According to r²SCAN, LiMoO2 (P-1) has a net magnetic moment μ of 0.0 μ_B/atom. At the r²SCAN+rVV10 level, Cs2Ag2SiTe4 (Ibam) shows a formation enthalpy of -0.6 eV per atom.